Calculated properties

| compound | space group | case | method | remark | result | expt. |
|---|---|---|---|---|---|---|
| HfZr₃ | P6₃/mmc | - | r2SCAN+rVV10 | - | elongation of the equilibrium crystal shape 1.06; flatness of the Wulff construction 1; dominant facet family's share of the equilibrium crystal shape (ECS) area 40 %; mean surface energy of the equilibrium morphology 2.057 J/m^2; nanoparticle formation energy (size 5 nm) 0.376 eV per atom; sphericity of the equilibrium crystal shape 0.98 | - |
| copper chromite | I4₁/amd | - | r2SCAN | - | net magnetic moment μ 0.00 μ_B/atom | saturation moment per atom = 0.071 μB (tetragonal spinel (c/a < 1), approximate) |
| LaInO | P4/nmm | - | r2SCAN | - | formation energy from the elements -2.29 eV per atom | - |
| ZrOsSi | Pnma | temperature: 1600 | PET-MAD, by classical dynamics at 300 K | - | linear thermal expansion coefficient at 300 K from molecular dynamics with a universal interatomic potential 7.4 ppm/°C | - |
| Ti₅N₂ | C2/c | - | r2SCAN | - | D_calc 4.83 g/cm³; energy relative to competing phases 30 meV atom⁻¹; E_coh per atom 5.92 eV per atom; electronic DOS g(EF) 0.52 per eV per atom | - |
| WRuP | Pnma | - | r2SCAN | - | bulk modulus B 300 GPa | - |
| Ti₄C₃N | R3̄m | - | r2SCAN | - | D_calc 5.03 g/cm³; energy relative to competing phases 6 meV atom⁻¹; E_coh per atom 7.04 eV per atom; electronic DOS g(EF) 0.18 per eV per atom | - |
| manganese orthosilicate olivine | - | - | r2SCANh | - | net magnetic moment μ 0.00 μ_B/atom | - |
| Zr2ZnGa3 | Cm | - | r2SCAN | - | V/N 17.3 Å^3/atom | - |
| HfMoN | P4/nmm | (001) surface, sites: 2 | RPA, on RPBE's structures | - | RPA adsorption energy of CO -0.53 eV | - |
| WCr2 | Fd-3m | - | r2SCAN | - | G-modulus 72 GPa; tensile modulus 201 GPa | - |
| titanium dioxide-II | - | - | r2SCAN+rVV10 | - | G-modulus 96 GPa; tensile modulus 253 GPa | TiO2 (tetragonal): shear modulus = 113 GPa (polycrystal, 293 K), Young's modulus = 283 GPa |
| LaCoGe | P4/nmm | - | r2SCAN | - | D_calc 7.08 g/cm³; energy relative to competing phases 37 meV atom⁻¹; E_coh per atom 4.78 eV per atom; electronic DOS g(EF) 0.44 per eV per atom | - |
| Hf₃InN | Cmcm | - | r2SCAN | - | elongation of the equilibrium crystal shape 1.01; flatness of the Wulff construction 1.074; dominant facet family's share of the equilibrium crystal shape (ECS) area 30 %; mean surface energy of the equilibrium morphology 1.87 J/m^2; nanoparticle formation energy (size 5 nm) -0.700 eV per atom; sphericity of the equilibrium crystal shape 0.94 | - |
| PbNi₇Ta₁₆O₄₈ | P1̄ | (010) surface | r2SCAN+U | - | surface energy σ 1.24 J/m^2 | - |
| Ca₂HfO₄ | Pbam | - | r2SCAN | - | D_calc 5.84 g/cm³; energy relative to competing phases 3 meV atom⁻¹; E_coh per atom 6.65 eV per atom | - |
| MgCd2TeSe2 | Cmc21 | - | r2SCAN+rVV10 | - | V/N 29.7 Å^3/atom | - |
| Zr3TiN4 | R-3m | interstitial Ne | r2SCAN | - | interstitial neon binding energy -7.03 eV; change in cell volume induced by one extra neon atom 17.5 Å3; change in the cell's net magnetic moment due to a single neon interstitial 0.00 Bohr magnetons | - |
| KBiTe₂ | R3̄m | - | r2SCAN+rVV10 | - | elongation of the equilibrium crystal shape 1.07; flatness of the Wulff construction 1; mean surface energy of the equilibrium morphology 0.32 J/m^2; nanoparticle formation energy (size 5 nm) -0.627 eV per atom | - |
| TeSe₂ | C2 | (100) surface | the study of adsorption in HSE06+D4 (starting from r2SCAN+rVV10's structures) | - | CO adsorption energy (HSE06+D4) -0.13 eV | - |
| tetragonal spinel zinc germanate | - | - | HSE06 | - | calculated E_gap 3.73 eV | Zn2GeO4 (R-3): band gap = 4.68 eV |
| SmInS₃ | Pmc2₁ | (010) surface | r2SCAN | 4f levels left out | E_vac − E_VBM 6.73 eV | - |
| Mg6GaGe2 | P-62m | - | r2SCAN | - | D_calc 3.34 g/cm³; energy relative to competing phases 81 meV atom⁻¹; E_coh per atom 2.52 eV per atom; electronic DOS g(EF) 0.21 per eV per atom | - |
| Fe2B2O5 | P-1 | - | r2SCAN | - | net magnetic moment μ 0.00 μ_B/atom | - |
| NaAsS₂ | R3̄ | - | r2SCAN | - | formation energy from the elements -0.70 eV per atom | - |
| Pd₆B | C2/c | (110) surface | PBEsol | - | surface energy σ 1.87 J/m^2 | - |
| TbPt₂Be₂ | P4/nmm | - | r2SCAN | - | formation energy from the elements -0.98 eV per atom | - |
| LiSrBi | Pnma | - | HSE06 | - | calculated E_gap 1.07 eV | - |
| Sc₅NbN₆ | C2/m | (131) surface | r2SCAN | - | work function φ 2.28 eV | - |
| lithium orthozirconate | Cmcm | - | G0W0 from r2SCAN | - | calculated Eg,dir − Eg (G0W0, no excitonic effects) 0.24 eV | - |
| Zr₅Se₄ | I4/m | (120) surface | r2SCAN | - | work function φ 3.33 eV | - |
| Cs4TlBr6 | P4/mnc | - | r2SCAN+rVV10 | the magnetic order is undecided | net magnetic moment μ 0.00 μ_B/atom | - |